DFT results

Co₃Pd₂Ge₃ (P3m1) by DFT (PBEsol) → density of states within about 0.2 eV of the Fermi energy 0.776 states/eV per atom, spin polarization near E_F -11.62 %, largest local spin magnetic moment μ_spin 1.211 μ_B
Mg₂CoAl (P6₃/mmc) by WC → density of states within about 0.2 eV of the Fermi energy 0.765 states/eV per atom
Na₂GaI₃ (C2/m), C2/m ordered phase by r2SCAN meta-GGA (remark: doubtful) → hole eff. mass (directional harmonic avg.) 1.504 mₑ
Bi2CN2O2 (P63/mmc) by SCAN → computed smallest valence-to-conduction band gap at the same k-point 2.418 eV
Sr2Mn4PbSi3 (Amm2) by DFT (PBEsol) → magnetic moment 0.77 Bohr magnetons per atom
Ba₃Fe₂PbO₉ (P3̄m1) by BLYP (remark: not the ground state) → magnetic moment 0.52 Bohr magnetons per atom
In₃Ga₂N₅ (C2/m) by PET-OMAD-S (machine-learned potential) → Voigt–Reuss–Hill shear modulus 102.4 GPa, Young's modulus E in the Hill approximation 258.1 GPa, ν (Hill average) 0.260, longitudinal sound speed in the polycrystalline material 6.248 km/s, polycrystalline transverse sound velocity 3.558 km/s, Debye temperature from elastic constants 523.6 K
Ti₂Co₃NiAl₁₀ (Amm2) by DFT (PBEsol) → density of states within about 0.4 eV of the Fermi energy 0.459 states/eV per atom
ZrNbSe₄ (P2/m), uniaxial strain ε = -1.5% along [001] by HSE06 hybrid DFT → computed band gap E_g 0.00 eV
As₂Te₅ (C2/m) by r²SCAN+D3(BJ) → density of states within about 0.2 eV of the Fermi energy 0.082 states/eV per atom
Fr2ZnCdAs2 (P-6m2) by PET-MAD-S 1.6 (machine-learned potential) → V/N 34.3 Å3/atom
C₁₆H₄F₆P₂Te₂ (P1̄) by DFT-LDA → computed band gap E_g 1.12 eV
MnNi₅Cu₂ (I4/mmm), at a pressure of 4 GPa by DFT (PBEsol) → density of states within about 0.2 eV of the Fermi energy 1.141 states/eV per atom, spin polarization near E_F -3.42 %, largest local spin magnetic moment μ_spin 2.889 μ_B
Cd2SeTe (R3m), on the lattice of Hg2SeTe by B1WC → computed smallest valence-to-conduction band gap at the same k-point 0.993 eV
Ta2CoAl3 (P63/mmc) by MACE-MPA-0 (machine-learned potential) → B_0 187 GPa
Cd₆HgSe₇ (R3m) by PET-OMAD-S+D3(BJ) (machine-learned potential) → Voigt–Reuss–Hill shear modulus 13.25 GPa, Young's modulus E in the Hill approximation 36.85 GPa, single-crystal elastic constant C11 79.07 GPa, single-crystal elastic constant C12 47.16 GPa, single-crystal elastic constant C13 42.63 GPa, single-crystal elastic constant C33 83.27 GPa
Be2CdHgSe4 (I-42m) by HSE06 hybrid DFT → V/N 22.5 Å3/atom
Ni₉ZnP₂ (P4/mmm) by HSE06 hybrid DFT → computed band gap E_g 0.00 eV
B₇NP₆ (I4̄m2) by r2SCAN meta-GGA → lattice constant a 3.130 angstrom, c lattice constant 30.83 angstrom, calculated density 3.029 g/cm3, mean NN distance 1.904 angstrom
NbPt (Pnma), on the lattice of NbCo by HISS → computed band gap E_g 0.00 eV; vs observed: unstrained NbPt (phase not stated): band gap 0 eV (a metal, no gap)
TaNbMo8 (P4/m) by r2SCAN meta-GGA → density of states within about 0.2 eV of the Fermi energy 0.465 states/eV per atom
Sr₂AsCl (R3̄m) by r2SCAN meta-GGA → V/N 31.3 Å3/atom
Ti2MoAl (P4/mmm) by HSE06 hybrid DFT → density of states within about 0.2 eV of the Fermi energy 0.383 states/eV per atom, average Fermi velocity 5.661 10⁵ m/s
rock-salt GaTe (Fm-3m), at 4 GPa by r2SCAN meta-GGA → lattice constant a 5.738 angstrom, calculated density 6.939 g/cm3, mean NN distance 2.869 angstrom, shortest Ga nearest-neighbour distance 2.869 angstrom, longest center-to-vertex distance in the Ga coordination polyhedron 2.869 angstrom, change in cell volume -6.153 %; vs observed: GaTe (monoclinic, C2/m) at ambient pressure: density 5.44 g/cm³